Calculated properties

DFT-r2SCAN gives the (010) face of Sr-Ca-Au compound Sr2CaAu (space group No. 62) (d_slab = 10.3 Å) a density of states within about 0.2 eV of the Fermi level of 0.875 states/eV per atom. DFT-PBEsol gives the (10-10) face of Yb-Ni-Al compound YbNiAl (space group No. 189) (d_slab = 11.4 Å) (remark: doubtful) a density of states within about 0.2 eV of the Fermi level of 1.693 states/eV per atom. MS-PBEl gives the (10-10) face of yttrium ruthenium gallium germanide Y3RuGa3Ge2 (space group No. 189) (d_slab = 6.0 Å) a density of states within about 0.2 eV of the Fermi level of 0.612 states/eV per atom. HSEsol predicts that the Ta-Co compound TaCo3 (space group No. 194) has a density of states within about 0.2 eV of the Fermi level of 0.526 states/eV per atom. DFT (LDA) gives a (001) film of Ti-Ni-Al compound TiNiAl2 (approximately 12 Å thick, indexed in the unit cell of the ordered structure) a density of states within about 0.2 eV of the Fermi level of 0.799 states/eV per atom. DFT-PBEsol gives the (11-20) face of Gd-Cd compound GdCd2 (space group No. 191) (d_slab = 4.9 Å) a density of states within about 0.2 eV of the Fermi level of 1.550 states/eV per atom, a spin polarisation near the Fermi level of -12.59 % and a largest spin moment on one atom of 7.232 μB. DFT-r2SCAN predicts that a TaNb4Se2S2(001) slab (space group No. 12) (d_slab = 13.9 Å) has a density of states within about 0.2 eV of the Fermi level of 0.454 states/eV per atom. r2SCAN+SOC predicts that the (10-10) face of calcium scandium selenide CaScSe2 (space group No. 166) (d_slab = 5.7 Å) has a density of states within about 0.2 eV of the Fermi level of 0.832 states/eV per atom.